DFT results

Task: estimate the r²SCAN+rVV10 result for MoOCl4 adsorbed on a full inhibitor layer of ethanol (bound by EtOH → C2H5O* + ½ H2; 5.9 per nm²) on clean (110) surface of molybdenum (cell footprint 1.54 nm²) (remark: the adsorbed precursor is ionized, so this holds only at about one per cell).
Answer: nearest-neighbour distance from the molecule's Mo to inhibitor H 2.67 Å, precursor Mo height relative to the top of the undisturbed layer (highest heavy atom) 2.5 Å and net charge of the adsorbed molecule by Bader charge analysis -0.89 e

Q: What does r²SCAN+rVV10 give for MoO2Cl2 adsorbed on a full inhibitor layer of pyridine (bound by pyridine → C5H4N* + ½ H2; 4.5 per nm²) on clean TiN(100) (cell footprint 1.78 nm²) (remark: the adsorbed precursor is ionized, so this holds only at about one per cell)?
A: The nearest-neighbour distance from the molecule's Mo to inhibitor H is 2.91 Å, the precursor Mo height relative to the top of the undisturbed layer (highest heavy atom) is 1.7 Å and the net charge of the adsorbed molecule by Bader charge analysis is -0.73 e.